Computed values

5-cation-layer free-standing R3 HfO₂(111) slab, indices referred to a 5.1 × 5.1 × 5.1 Å cell, clean surfaces, faces labeled by the as-cut polarization by r2SCAN+rVV10 (remark: not checked against measurements; the film left that phase as it relaxed, and what it became depends on the search) -> mean bond distance from O to its 2 nearest-neighbor cations at the surface the polarization points away from 1.99 Å, mean atoms-in-molecules (AIM) charge per O atom bonded to 2 cations at the negative (P−) polar face -1.25 e, mean bond distance from O to its 3 nearest-neighbor cations at the surface the polarization points away from 2.12 Å, mean atoms-in-molecules (AIM) charge per O atom bonded to 3 cations at the negative (P−) polar face -1.33 e, mean bond distance from O to its 4 nearest-neighbor cations at the surface the polarization points away from 2.18 Å, mean atoms-in-molecules (AIM) charge per O atom bonded to 4 cations at the negative (P−) polar face -1.33 e
unsupported (010) nanosheet comprising 6 cationic layers of antipolar Pbca-Hf₀.₅Zr₀.₅O₂, indexed with a = 10.0 Å, b = 5.2 Å, c = 5.1 Å, alternating Hf/Zr planes, -3% in-plane biaxial strain, unpassivated by r2SCAN+rVV10 (remark: not checked against measurements) -> average surface M–O_2c bond length 1.99 Å, average Bader charge of 2-fold coordinated surface O -1.25 e, average surface M–O_3c bond length 2.09 Å, average Bader charge of 3-fold coordinated surface O -1.32 e, average surface M–O_4c bond length 2.18 Å, average Bader charge of 4-fold coordinated surface O -1.33 e
a free-standing (010) film of 5 cation layers cut from non-polar orthorhombic (Pbcn) ZrO2, indexed on a 5.0 × 5.6 × 5.2 Å cell, bare by r2SCAN+rVV10 (remark: not checked against measurements; the Pbcn crystal isn't quite a minimum; it may have no barrier to the lower form; only metastable) -> ⟨M–O⟩ bond length of 2-coordinated O at the higher-vacuum-level termination 2.01 Å, mean Bader charge qB of oxygen with 2 cation neighbours at the face where the vacuum level is higher -1.27 e, ⟨M–O⟩ bond length of 3-coordinated O at the higher-vacuum-level termination 2.05 Å, mean Bader charge qB of oxygen with 3 cation neighbours at the face where the vacuum level is higher -1.29 e
a free-standing (101) film of 4 cation layers cut from anatase (I41/amd) TiO2, in-plane lattice relaxed, with areas as cut, bare by r2SCAN+rVV10 (remark: not checked against measurements) -> average surface M–O_2c bond length 1.83 Å, average Bader charge of 2-fold coordinated surface O -1.03 e, average surface M–O_3c bond length 1.96 Å, average Bader charge of 3-fold coordinated surface O -1.21 e